We ran DFT (PBEsol) on Cd3Hg2ZnTe6 (Cm) (remark: doubtful: the gap is so narrow that the bands may be inverted) and found that its mean electron effective mass is 0.02 electron masses. We ran r2SCAN meta-GGA on ordered Al2Zr0.5Ti0.5O5 (Amm2) and found that its mean electron effective mass is 3.96 electron masses. When Pb3CdSnTe5 (R3m) is calculated with SCAN, the mean electron effective mass is 0.12 electron masses. We ran r2SCAN+D3(BJ)-ATM on BaSr2Bi2O6 (I4/mmm) and found that its mean electron effective mass is 0.58 electron masses. We ran r2SCAN meta-GGA on MgAl2SnO6 (R3) and found that its mean electron effective mass is 0.40 electron masses. We ran r2SCAN meta-GGA on Pb3Sn3SSe5 (P3m1) (remark: doubtful: the gap is so narrow that the bands may be inverted) and found that its mean electron effective mass is 0.23 electron masses. When C3H5N9 (P-1) (-2% (001) biaxial strain) is calculated with rVV10, the mean electron effective mass is 2.40 electron masses. We ran r2SCAN meta-GGA on SnSeO5 (C2/c) and found that its mean electron effective mass is 0.45 electron masses. When C28H16N2 (C2/c) ([010]–[001] shear strain: +3.6%) is calculated with r2SCAN+D3(BJ) (remark: doubtful), the mean electron effective mass is 4.42 electron masses. When CsRb2Ag3As2 (R-3m) ((0001) biaxial strain, ε_∥ = -4.5%, ε_⊥ = 0) is calculated with HSE06 hybrid DFT, the mean electron effective mass is 0.28 electron masses. When RuO4 (ruthenium tetraoxide) (C2/c) (+2% (001) biaxial strain) is calculated with DFT-LDA, the mean electron effective mass is 2.23 electron masses. When CdAs2S4 (R-3m) is calculated with rSCAN, the mean electron effective mass is 0.24 electron masses. When C4H6N4O3S2 (P-1) ((100) biaxial strain, ε_∥ = -1.5%, ε_⊥ = 0) is calculated with HSE06+D3(BJ) (remark: doubtful), the mean electron effective mass is 2.76 electron masses. We ran r2SCAN meta-GGA on CaPb4Te5 (I4/m) and found that its mean electron effective mass is 0.22 electron masses. We ran DFT (PBEsol) on Pb3O4 (trilead tetraoxide) (P4_2/mbc) and found that its mean electron effective mass is 0.36 electron masses. When YRhH6 (R-3m) is calculated with r2SCAN meta-GGA, the mean electron effective mass is 0.54 electron masses. We ran r2SCAN+rVV10 on Ba2LaAcO4Cl2 (Amm2) and found that its mean electron effective mass is 0.58 electron masses. When Rb3MnO4 (I-42m) is calculated with TM, the mean electron effective mass is 1.05 electron masses. When SrSiO3 (Pm-3m) (-0.5% biaxial strain in the (001) plane) is calculated with r2SCAN meta-GGA, the mean electron effective mass is 0.34 electron masses. When gamma-trisilicon tetranitride is calculated with r2SCAN meta-GGA, the mean electron effective mass is 0.38 electron masses. Measurements on Si3N4 (amorphous) find an electron mass of 0.5 m_e (film, approximate value). We ran r2SCAN meta-GGA on ordered Hg0.2Zn0.8S0.4Te0.6 (Cm) and found that its mean electron effective mass is 0.12 electron masses. We ran optB88-vdW on InSbSe2 (R3m) and found that its mean electron effective mass is 0.22 electron masses. When Ba2PbTe3 (P-3m1) (-1% (0001) biaxial strain) is calculated with DFT (PBEsol) (remark: doubtful), the mean electron effective mass is 0.24 electron masses. We ran SCAN on CsK2TlCl4 (P2/m) and found that its mean electron effective mass is 0.73 electron masses. When KFeSe2 (C2/c) (-0.75% (001) biaxial strain) is calculated with r2SCAN meta-GGA, the mean electron effective mass is 3.07 electron masses. When Na3Mn2BiO6 (C2) (+2.25% (001) biaxial strain) is calculated with EV93, the mean electron effective mass is 1.70 electron masses. We ran r2SCAN+rVV10 on PdS6Br2 (P-1) (-0.5% [001] uniaxial strain) (remark: doubtful) and found that its mean electron effective mass is 1.23 electron masses. We ran HSE06 hybrid DFT on PbHgS2 (P2_1/m) and found that its mean electron effective mass is 0.19 electron masses. When La2WO6 (Pmn2_1) (-2.25% (001) biaxial strain) is calculated with HSE06 hybrid DFT, the mean electron effective mass is 1.37 electron masses. We ran AM05 on Rb3RhH6 (Fm-3m) and found that its mean electron effective mass is 0.52 electron masses. When La4SnPbO10 (P2/m) (+3% [010] uniaxial strain) is calculated with r2SCAN meta-GGA, the mean electron effective mass is 0.45 electron masses. We ran r2SCAN meta-GGA on Cs2LiTiCl6 (P-3m1) (remark: doubtful) and found that its mean electron effective mass is 4.92 electron masses.